DFT results

Within DFT-r2SCAN, ScGe3O6H3 (R3m) is found to have an electron effective mass of 0.86 m0.
Within HSE03, VWS2Se2 (P-3m1) is found to have a magnetization M of 0.17 μB per atom.